Calculated properties

[scalar-relativistic PBE0] free pair of neutral lithium and osmium atoms, lowest electronic state found, relative to the separated-atom limit (remark: not checked against measurements): interaction energy at a separation of 0.4 Å = 710.3 eV, interaction energy at a separation of 0.45 Å = 508.4 eV, interaction energy at a separation of 0.5 Å = 370.5 eV, interaction energy at a separation of 0.6 Å = 207.0 eV
[r2SCAN+rVV10] otherwise H-terminated Si(111), band of the bend of SiH bonded to three Si (4 modes per cell) at the reacting site before the step SiH2Cl2(g) → SiHCl2* + H* (at two neighbouring top atoms (bare Si and bare Si)), 1.2 nm² per periodic cell: intensity-weighted ⟨ν̃_harm⟩ = 628 cm⁻¹, harmonic vibrational frequency upon H-to-D isotopic substitution = 468 cm⁻¹
[r2SCAN+rVV10] wz-GaN:Li,Ti with 4.17% Li and 8.33% Ti as percentages of all cation sites, 0 GPa, Ga₄₂Ti₄Li₂N₄₈ quasirandom supercell, single configuration (remark: not checked against measurements): static dielectric tensor component ε11 = ε22 at constant strain (3 ∥ c) = 10.32, static relative permittivity εr along c at constant strain = 11.59
[ωB97M-V//ωB97X-D3(BJ)] dissociative electron attachment to gas-phase GeHBr₂ yielding Br⁻ and GeHBr (remark: not checked against measurements): thermochemical reaction threshold ΔE(0 K) = -1.33 eV
[r2SCAN+rVV10] fluorine-passivated α-Al₂O₃(0001) with 15.3 fluorine atoms per nm², ligand transfer F* + TiCl4 → Cl* + TiFCl3, which hands Cl to a top Al atom (originally bonded to 3 O and 3 F), 1.37 nm² slab cell: Cl-Al separation at the saddle point (bond formed in the reaction) = 2.21 Å, Ti-F separation at the saddle point (bond formed in the reaction) = 2.60 Å, Ti-Cl separation at the saddle point (bond broken in the reaction) = 2.69 Å, F–Al distance at the saddle point, shorter of two bonds broken by the reaction = 1.79 Å, r‡(F-Al), longer of two cleaved bonds = 1.95 Å, lower bound on ν‡, the imaginary frequency at the saddle point = 112 cm⁻¹
[r2SCAN with HSE06 band edges] β-N₄Si₃, substitutional gold on the silicon site (remark: spin-orbit coupling matters here, and is left out; less sure for a partly filled d or f shell; an unsure finite-size correction; the host's gap may be too narrow): transition level ε(-2/-3) measured from the VBM = 3.44 eV, transition level ε(-2/-3) measured down from the CBM = 2.33 eV
[r2SCAN+rVV10] wurtzite GaN with Er on 4.17% of the cation sites, stress-free, one quasi-random Ga46Er2N48 cell, uniform polarization reversal through the layered hexagonal structure: mean anion–cation relative displacement = 1.273 Å, Z* of an anion averaged over its travel = -2.97 e
[harmonic transition-state theory on r2SCAN+rVV10//rev-vdW-DF2] Cl* + NH₃* → HCl* + NH₂* on Al-terminated Al₃Ta(110) (remark: the same calculation in rev-vdW-DF2 missed its lab check on barriers): common logarithm of the rate constant of the back reaction in s⁻¹ per site, at 300 °C and unit coverages = 8.8